Computed values

crystal & symmetry & case & method & result & experiment \\
\hline
MgNi$_2$O$_4$ & Imma & - & r2SCAN+U & maximum local magnetic moment 1.66 μ_B; magnetization 0.00 T; FM stabilisation energy against the most favourable competing order -115 meV per magnetic atom & - \\
Cs2C14Te3 & P-1 & (001) surface & r2SCAN+rVV10 & electron work function 3.74 eV & - \\
Ti2ReAl & Fm-3m & (210) surface & PBEsol & electron work function 4.01 eV & - \\
CaMg$_2$Ni$_9$ & R-3m & - & r2SCAN & modulus of rigidity (G) 68 GPa; Young modulus 176 GPa & - \\
ScNiB4 & Pbam & interstitial H & r2SCAN & H binding energy (one added atom) -1.10 eV; volume occupied by a single inserted H atom 2.2 Å^3; ΔM$_{tot}$ of the cell on adding one H atom 0.00 μ_B & - \\
NiSi2 & Fm-3m & (331) surface, no spin & PBEsol & electron work function 4.76 eV & NiSi2 (Fm-3m): work function 5.03 eV \\
BiSeO$_4$ & P-1 & - & HSE06+D3 & theoretical energy band gap 4.01 eV & - \\
gallium(III) sulfide & P6$_3$cm & - & HSE06 & theoretical energy band gap 3.55 eV & Ga2S3 (α, monoclinic, Cc): optical gap 3.44 eV \\
indium phosphide & - & - & r2SCAN+rVV10 & E$_{form}$ -0.35 eV/atom & formation enthalpy -22 kcal/mol \\
ordered Ba$_{0.5}$Sr$_{2.5}$VO$_8$As & P-1 & - & r2SCAN & modulus of rigidity (G) 41 GPa; Young modulus 105 GPa & - \\
Mn$_{16}$O$_{48}$AtCl$_{15}$ & Pm & - & HSE06+D3 & density 2.78 g cm⁻³ & - \\
Y2AlN3 & Pnma & - & HSE06 & theoretical energy band gap 2.12 eV & - \\